DFT results

MACE-MPA-0 (machine-learned potential) run on Mn₃RuSn₈ (P422, tetragonal) finished: bulk modulus B_0 = 66 GPa
PET-OMAD-S+D3(BJ) (machine-learned potential) run on MgCdHg₂S₄ (P3m1, trigonal) (remark: without LO-TO splitting) finished: highest-frequency Γ mode without LO–TO splitting = 362 cm^-1
MACE-MPA-0 (machine-learned potential) run on Ba₃PtO₄ (I4/mmm, tetragonal) finished: lowest zone-center optical phonon frequency (negative if imaginary) = -55.75 cm^-1
DFT-PBEsol run on Cd₅Ag (P6̄m2, hexagonal), on the lattice of Au5Ag (remark: doubtful) finished: mean density of states in a window of roughly ±0.2 eV centred on E_F = 0.237 states/eV per atom
hybrid DFT (HSE06) run on SrYAlGa₃ (R3m, rhombohedral) finished: mean density of states in a window of roughly ±0.4 eV centred on E_F = 0.404 states/eV per atom, modulus of rigidity (Hill average) = 42.29 GPa, E_Hill = 103.3 GPa, highest phonon frequency at q = 0 for the cell used in the calculation = 276.8 cm^-1, E_mix (ref. SrYAl₄ and SrYGa₄, both F4̄3m) = -9.304 meV atom⁻¹, Poisson's ratio (Voigt–Reuss–Hill average) = 0.222
DFT-PBEsol run on HfAg₂Zn (Fm3̄m, cubic) finished: heat of formation = -0.06 eV atom⁻¹
DFT-PBEsol run on As₃Se₂ (R3̄m, rhombohedral) finished: volume = 21.4 A^3/atom
PET-MAD-S 1.6 (machine-learned potential) run on Ga₂Al₂PAs₃ (Pmm2, orthorhombic) finished: average lattice thermal conductivity at 300 K = 31.80 W/m-K, isotropic average of the lattice thermal conductivity tensor at 300 K in the absence of isotopic disorder = 32.34 W/m-K
DFT-PBEsol run on chalcopyrite ZnSiP2 (I-42d) finished: volume = 18.7 A^3/atom
r2SCAN50 run on Al₂S₃ (C2/m, monoclinic), on the lattice of Ga2S3 finished: calculated minimum direct band gap = 5.890 eV [measured: unstrained Al2S3 (α, P61): band gap 4.1 eV (300 K)]
DFT (LDA) run on Hf2Al (P-62m) finished: heat of formation = -0.20 eV atom⁻¹
r2SCAN+D3(BJ)+SOC run on Nb6WPt (I4/mmm) finished: volume = 17.1 A^3/atom
hybrid DFT (HSE06) run on K₃NaMoWO₈ (P3m1, trigonal), -0.5% uniaxial strain along [11-20] finished: mean strain normal to the load axis = 0.132 %
PBEsol+DMFT run on AuPd₂ (I4/mmm, tetragonal) finished: maximum PM-phase persistent d-shell moment = 0.092 Bohr magnetons, largest equal-time local magnetic moment of any d shell = 0.682 Bohr magnetons, QP mass enhancement = 1.170
hybrid DFT (HSE06) run on MoNbCN (P2₁/m, monoclinic) finished: mean density of states in a window of roughly ±0.2 eV centred on E_F = 0.304 states/eV per atom
hybrid DFT (HSE06) run on TiRhPdCu (Pmmm, orthorhombic) finished: calculated electronic band gap = 0.00 eV
DFT (r2SCAN) run on NiSi₂ (Fm3̄m, cubic) finished: a-axis length = 5.388 Å, volumetric mass density = 4.878 g cm⁻³, mean distance to the closest neighbouring atom = 2.333 Å, mean bond length at the Ni site for 8-fold coordination = 2.333 Å [measured: a = 5.39 Å (fluorite), density 4.8 g/cm³ (300 K)]
DFT (LDA) run on Al5P2Sb3 (I-4m2) finished: volume = 24.7 A^3/atom
DFT (r2SCAN) run on Sr4SnS5 (I4/mmm) finished: volume = 27.1 A^3/atom
DFT-PBEsol run on ZnAu₂Sn (Fm3̄m, cubic) (remark: without LO-TO splitting) finished: highest-frequency Γ mode without LO–TO splitting = 107 cm^-1
AM05 run on BaSr₅SSe₃Te₂ (Cm, monoclinic) (remark: doubtful: it includes the strain energy of another functional's geometry) finished: E_mix (ref. Ba₆SSe₃Te₂ and Sr₆SSe₃Te₂, both C2/m) = 0.800 meV atom⁻¹
PET-MAD-S 1.6 (machine-learned potential) run on GaB3Sb3As (Pmm2) finished: modulus of rigidity (Hill average) = 67.44 GPa, E_Hill = 162.4 GPa, Poisson's ratio (Voigt–Reuss–Hill average) = 0.204, Vickers hardness predicted by an empirical model = 10.18 GPa, longitudinal wave velocity of the polycrystalline aggregate = 5.551 km s⁻¹, v_t (polycrystal) = 3.385 km s⁻¹
DFT-PBEsol run on α-Li₂O, +4.5% uniaxial strain along [001] finished: low-frequency dielectric constant = 8.1 [measured: unstrained Li2O (Fm-3m): static permittivity 8.1 (single crystal, 298 K)]
DFT (LDA) run on Ti₃ZnO (P6₃/mmc, hexagonal) finished: heat of formation = -1.30 eV atom⁻¹